Calculations on wolframite-type ScTaO4 with DFT (PBEsol) yield an energy of formation of -3.29 eV per atom.